DFT results

DFT (LDA) predicts that (Dy, H) co-doped rutile TiO2 (1 Ti-site Dy and 1 interstitial H in 16 f.u.) (lowest arrangement found, stress-free, space group P1, the ideal rutile cell's axes a ≤ b, single domain at 0 K and fixed strain) (remark: the same calculation in r2SCAN+rVV10 missed its lab check; the rutile cell can't hold a distortion that may lower it; the cell is polar, so this may be a frozen ferroelectric's response; undoped rutile TiO2 comes out much too soft) has a permittivity between fields of ±1 MV/cm (along c) of 223, a polarization induced by 1 MV/cm (along c, in the stiffer sense) of 15.47 μC/cm², an energy density stored at 1 MV/cm (along c, in the stiffer sense) of 7.09 J/cm³, a polarization induced by 1 MV/cm (along c, in the softer sense) of 23.89 μC/cm² and an energy density stored at 1 MV/cm (along c, in the softer sense) of 10.80 J/cm³.